Within DFT (r2SCAN), hexagonal PrIr3Al2 [P6/mmm] is found to have a crystallographic density D_x of 12.32 g/cm3, an energy above the lowest-energy combination of other phases of 31 meV atom⁻¹ and an electronic density of states at the Fermi level N(E_F) of 0.54 per eV per atom. Within r2SCAN0, cubic In4SnSe4 [Pa-3] is found to have a formation energy of -0.69 eV/atom. Within DFT (r2SCAN), orthorhombic SrIrIn4 [Pmma] is found to have an energy width of the hyperbolic regime of 0.00 eV, a CIELAB chroma C*_ab of 3, a L* of 83, an a* value of -2, a b* color value (+ yellow, − blue) of 3 and a lowest principal plasma energy of 2.96 eV. rhombohedral InSbTe3 [R3m] (temperature: 300, bands: hse06, doping: 19) was studied in Boltzmann transport with scattering in proportion to the density of states (r2SCAN's bands fitted to HSE06's, with spin-orbit coupling), where its S (n_e = 10¹⁹ cm⁻³, T = 300 K, τ⁻¹ ∝ DOS) equals -180 μV/K and its Seebeck coefficient at 300 K and a hole concentration of 10¹⁹ cm⁻³ (scattering rate proportional to the DOS) equals 161 μV/K. Within r2SCAN+U, orthorhombic AlVMoO7 [Pnma] is found to have a bulk modulus K of 88 GPa. orthorhombic Ti5As3(011) [Pnma] was studied in DFT (r2SCAN), where its workfunction equals 4.04 eV. Within r2SCAN+rVV10, chalcopyrite LiInSe2 [I-42d] is found to have an atomic volume of 25.9 A^3/atom. Within DFT (r2SCAN), rhombohedral Sr3CaIrO6 [R-3c] is found to have an atomic volume of 14.3 A^3/atom. Within DFT (r2SCAN), tetragonal Y4ZrN5 [I4/mmm] is found to have a bulk modulus K of 183 GPa. cubic CuMn2S4 [Fd-3m] was studied in DFT (r2SCAN), where its shear modulus equals 32 GPa and its Young's modulus E equals 85 GPa. Within DFT (r2SCAN), orthorhombic MgCd2Se2S(010) [Cmc21] is found to have a surface formation energy of 0.42 J/m^2. Within DFT-PBEsol, hexagonal La2In [P63/mmc] is found to have a formation energy of -0.37 eV/atom.